{"compound": "O1-NiO₂", "system": "(0001)-plane biaxial strain: -0.5%", "method": "GW (G0W0 from PBE)", "calculated minimum vertical band gap [eV]": 1.789}
{"compound": "L10 FeNi", "system": "+0.75% uniaxial deformation along [001]", "method": "PBE", "remark": "without LO-TO splitting", "highest Γ-point phonon frequency [cm-1]": 282}
{"compound": "ZnSmSi", "space_group": "P4/nmm", "system": "-4.5% uniaxial deformation along [100]", "method": "PBE", "DOS within ~0.2 eV of EF [states/eV per atom]": 2.437, "electron spin polarization in an energy window around EF [%]": 95.35, "maximum local spin moment [μ_B]": 5.492, "E_strained − E_unstrained [meV atom⁻¹]": 12.65, "applied uniaxial stress (σ > 0 for tension) [GPa]": -4.333}
{"compound": "Ga₈PdLu₂", "space_group": "P4/mmm", "method": "PBE", "calculated density [g/cm3]": 8.242, "average nearest-neighbor distance [Å]": 2.781, "a-axis length [Å]": 4.309, "cell parameter along the c axis [Å]": 11.01, "mean bond length between the Pd site and its 8 nearest neighbours [Å]": 2.583}